{"formula": "Cl6 Na1 Rb1 Te1", "sg": "No. 149", "xc": "HSE", "calculated energy band gap [eV]": 3.9}
{"formula": "Ag1 Ba2 O4", "sg": "No. 139", "xc": "r²SCAN", "electrical resistivity at 300 K [μΩ-cm]": 28}
{"formula": "LaPtSiN", "sg": "P4/nmm", "xc": "HISS", "volume [Å³ per atom]": 16}
{"formula": "ZrTa3Zn2", "sg": "Fmm2", "xc": "PET-OMat-S (machine-learned potential)", "formation energy from the elements [eV per atom]": 0.0}
{"formula": "Cu1 La1 Y4", "sg": "No. 123", "xc": "HSE", "DOS near EF (about ±0.2 eV) [states/eV per atom]": 1.170, "arithmetic mean of the Voigt and Reuss shear moduli [GPa]": 22.06, "isotropic Young's modulus in the Voigt–Reuss–Hill (VRH) scheme [GPa]": 56.11, "C11 [GPa]": 74.38, "C12 [GPa]": 25.41, "C13 [GPa]": 25.88}
{"formula": "Al1 B1 Cr2", "sg": "No. 194", "case": "ε_[11-20] = +1.6%, uniaxial", "xc": "r²SCAN", "lowest optical phonon frequency at Γ (imaginary shown as negative) [1/cm]": 119.4}
{"formula": "Cu1 Nb1 O3", "sg": "No. 12", "case": "under biaxial strain of +3% in the (100) plane, other dimensions fixed", "xc": "r²SCAN", "remark": "doubtful", "static dielectric constant": 18}
{"formula": "Br2 Cl4 Cs2 Po1", "sg": "No. 139", "xc": "r²SCAN", "mass density [g/cm3]": 4.052, "⟨dNN⟩ [angstrom]": 2.918, "cell length a [angstrom]": 7.711, "c-axis lattice parameter [angstrom]": 10.70, "average nearest-neighbor distance for bromine atoms [angstrom]": 2.767, "average nearest-neighbor distance for chlorine atoms [angstrom]": 2.616}
{"formula": "Sc2TiGaO", "sg": "P4/mmm", "xc": "GGA-PBEsol", "C13 [GPa]": 87.15, "C33 [GPa]": 268.0, "C44 [GPa]": 63.05, "largest atomic spin magnetic moment [Bohr magnetons]": 0.074, "νH": 0.272, "longitudinal sound speed in the polycrystalline material [km s⁻¹]": 6.660}
{"formula": "Rb2CdCl2Br2", "sg": "I4/mmm", "xc": "HSE", "incompressibility [GPa]": 18}
{"formula": "Ag2 Hg1 S2 Se1 Sn1 Te1", "sg": "No. 8", "xc": "HSE", "effective mass of electrons [m_e]": 0.09}
{"formula": "S4 Ti1 V1", "sg": "No. 10", "case": "lattice parameters set to HfVS4 values", "xc": "AM05+SOC", "net spin moment [μ_B/atom]": 0.2}
{"formula": "As2 Sn1 Zn1", "sg": "No. 160", "xc": "GGA-PBEsol", "DOS near EF (about ±0.2 eV) [states/eV per atom]": 0.071, "energy relative to the I-42d phase [meV/atom]": 33.08}
{"formula": "Cr1 S2 Sn1", "sg": "No. 166", "xc": "GGA-PBEsol", "remark": "not the ground state", "DOS near EF (about ±0.2 eV) [states/eV per atom]": 0.475, "mean Fermi velocity ⟨vF⟩ [10⁵ m/s]": 4.229, "spin polarization around the Fermi energy [%]": 71.67, "arithmetic mean of the Voigt and Reuss shear moduli [GPa]": 21.22, "isotropic Young's modulus in the Voigt–Reuss–Hill (VRH) scheme [GPa]": 57.76, "C11 [GPa]": 102.7}
{"formula": "C3 N1 Nb4", "sg": "No. 65", "xc": "HSE", "calculated energy band gap [eV]": 0.0}
{"formula": "As1 Mn3 Ni1", "sg": "No. 115", "case": "lattice parameters set to Mn3PtAs values", "xc": "GGA-PBEsol", "⟨dNN⟩ [angstrom]": 2.422, "mean Ni-site bond distance (CN = 8) [angstrom]": 2.611}